Formula; Space group; System; Theory; Remark; Result
V2Fe3Si; P63/mmc; (10-10)-oriented surface, slab thickness = 8.0 Å; DFT-PBEsol; doubtful; net moment 0.58 μB/atom
MgSc6HfO12; C2; neutral O vacancy (site 1 of 6), 40-atom cell, from the pure elements; r²SCAN+D3(BJ)-ATM; -; defect formation energy 6.87 eV
CdS (cadmium sulphide); P42/mnm; (110)-oriented surface, slab thickness = 7.5 Å; DFT-r2SCAN; -; "mean distance to the nearest neighbour 2.396 Å; distance between the film's outermost nuclei 6.490 Å; shortest distance between two atoms 2.367 Å"
Ta2Ru3Co3; P-4m2; point defect Zr_Ta (next to 8 Co and 4 Ru), 1 in every 8 substituted; DFT-r2SCAN; -; "lattice constant a 3.771 Å; lattice constant c 7.467 Å; mean distance from the doped site to its 12 nearest neighbours 2.679 Å; change in volume per atom 0.750 %"
BaLaPd2P2; P-3m1; (11-20)-oriented surface, slab thickness = 8.4 Å; DFT-HSE06; doubtful; density of states within about 0.2 eV of the Fermi level 0.417 states/eV per atom
Mn2Fe2PdNi5; Pmmm; -; PBEsol+SOC; -; "density of states within about 0.4 eV of the Fermi level 1.157 states/eV per atom; largest spin moment on one atom 3.027 μB; largest orbital moment on one atom, in size 0.053 μB"
Hf2ZrRh; P4/mmm; point defect Zr_i^{×}, vs. pure elements, 32 atoms/cell; r²SCAN+SOC; doubtful: it includes the strain energy of another functional's geometry; defect formation energy 3.73 eV
RbPS3; Immm; (110)-oriented surface, slab thickness = 16.1 Å; DFT (LDA); -; ionization energy 5.15 eV
AgCuAl3; I4mm; -; EAM (force field); -; lowest optical phonon at the zone centre (negative if imaginary) 73.05 cm⁻¹
Ti2Cr2C3N; R-3m; point defect Ti_Cr^{×}, vs. pure elements, 32 atoms/cell; rev-vdW-DF2; doubtful: it includes the strain energy of another functional's geometry; defect formation energy -1.95 eV
ordered In0.2Ga0.2Al0.6Sb; Cm; (010)-oriented surface, slab thickness = 8.8 Å; DFT (LDA); -; electron affinity 4.02 eV
CaHf4Zn5; P4/mmm; (110)-oriented surface, slab thickness = 7.0 Å; DFT (LDA); -; density of states within about 0.2 eV of the Fermi level 0.933 states/eV per atom